First-principles data

Si(110), with one H on each top Si atom, etch step (*Si)(*SiH)2SiH + H2O(g) + H2O(g) → (*Si)(*SiH)2Si(OH) + H2(g) + H2O(g) (H2O replacing H, with a second H2O as the proton's relay), 1.25 nm² cell by transition-state theory on HSE06-D3(BJ)//r²SCAN+rVV10 (remark: r2SCAN+rVV10 missed its lab check on barriers) -> log10 of the rate constant of crossing the barrier in s⁻¹ (from the adsorbed state, 25 °C) -13.1, log10 of the rate constant of crossing the barrier in s⁻¹ (from the adsorbed state, 250 °C) -3.7, log10 of the rate constant of crossing the barrier in s⁻¹ (from the adsorbed state, 600 °C) 1.2